Simulation summary

| formula | space group | functional | result |
|---|---|---|---|
| CaMg5P4 | P-3m1 | r2SCAN | band gap pressure coefficient -26.5 meV/GPa; calculated bandgap volume deformation potential αV 1.67 eV; bulk modulus 63.0 GPa |
| SrCd2P2 | P-3m1 | r2SCAN | band gap pressure coefficient 62.2 meV/GPa; calculated bandgap volume deformation potential αV -3.67 eV; calculated rate of change of the minimum vertical gap with the natural logarithm of volume -3.67 eV; bulk modulus 59.0 GPa |
| Ba2Sc2O5 | C2/c | r2SCAN | band gap pressure coefficient 11.3 meV/GPa; calculated bandgap volume deformation potential αV -0.66 eV; calculated rate of change of the minimum vertical gap with the natural logarithm of volume -1.51 eV; bulk modulus 58.8 GPa |
| SrMg2Hf2O7 | I4/mmm | r2SCAN | band gap pressure coefficient 11.9 meV/GPa; calculated bandgap volume deformation potential αV -1.89 eV; calculated rate of change of the minimum vertical gap with the natural logarithm of volume -0.71 eV; bulk modulus 159 GPa |